First-principles data

With DFT-r2SCAN, we obtain for Li2Tl (No. 63) (r2SCAN structure, axes a < c < b) a ballistic conductance per unit area across the (111) plane of 0.539 ×10¹⁵ S/m².

Calculations on La3HfBi5 (No. 193) (r2SCAN structure) with LAK (remark: without dispersion, so weakly bound layers or chains may lie too far apart) yield a ballistic conductance per unit area across the (0001) plane of 0.271 ×10¹⁵ S/m², a ballistic conductance per unit area across the (10-10) plane of 0.107 ×10¹⁵ S/m², a ballistic conductance per unit area across the (11-20) plane of 0.108 ×10¹⁵ S/m² and a ballistic conductance per unit area across the (10-11) plane of 0.236 ×10¹⁵ S/m².

Calculations on A15 Ta3Sb (r2SCAN structure) with LAK yield a ballistic conductance per unit area across the (001) plane of 0.235 ×10¹⁵ S/m², a ballistic conductance per unit area across the (110) plane of 0.245 ×10¹⁵ S/m² and a ballistic conductance per unit area across the (111) plane of 0.252 ×10¹⁵ S/m².

Calculations on CaAuGa (Pnma) (r2SCAN structure, axes b < a < c) with r²SCAN + spin-orbit coupling yield a ballistic conductance per unit area across the (111) plane of 0.395 ×10¹⁵ S/m².

Calculations on Ba2MgIr4Ge4 (No. 63) (r2SCAN structure, axes b < a < c) with DFT-PBEsol yield a ballistic conductance per unit area across the (111) plane of 0.194 ×10¹⁵ S/m².

With DFT-r2SCAN, we obtain for Lu3SnC (No. 221) (r2SCAN structure) a ballistic conductance per unit area across the (001) plane of 0.389 ×10¹⁵ S/m², a ballistic conductance per unit area across the (110) plane of 0.350 ×10¹⁵ S/m² and a ballistic conductance per unit area across the (111) plane of 0.347 ×10¹⁵ S/m².

With DFT-PBEsol, we obtain for Li2PdGa (F-43m) (r2SCAN structure) a ballistic conductance per unit area across the (001) plane of 0.934 ×10¹⁵ S/m², a ballistic conductance per unit area across the (110) plane of 0.886 ×10¹⁵ S/m² and a ballistic conductance per unit area across the (111) plane of 0.902 ×10¹⁵ S/m².

Calculations on ZrNiGa (No. 189) with LAK (remark: not checked against measurements; the lattice has imaginary phonons at 295 K in one or more functionals) yield a ballistic conductance per unit area across the (0001) plane of 0.572 ×10¹⁵ S/m², a ballistic conductance per unit area across the (10-10) plane of 0.0722 ×10¹⁵ S/m², a ballistic conductance per unit area across the (11-20) plane of 0.0731 ×10¹⁵ S/m², a ballistic conductance per unit area across the (10-11) plane of 0.495 ×10¹⁵ S/m² and an orientation-averaged ballistic conductance per unit area of 0.294 ×10¹⁵ S/m².